beta-trisilicon tetranitride (space group P6$_3$/m), substitutional Ce impurity at the Si site (CeSi) / HSE06 / Ce off-site displacement, q = -1 2.18 angstrom